DFT results

| compound | space group | method | modulus of rigidity (Hill average) [GPa] | Hill-averaged Young's modulus [GPa] | ν (Hill average) | polycrystalline longitudinal sound velocity [km s⁻¹] | transverse sound velocity vt of the polycrystalline aggregate [km s⁻¹] | θD from elastic constants [K] |
|---|---|---|---|---|---|---|---|---|
| Ba2SiS4 | Ama2 | PET-OMAD-S (machine-learned potential) | 14.77 | 38.60 | 0.307 | 3.777 | 1.994 | 219.8 |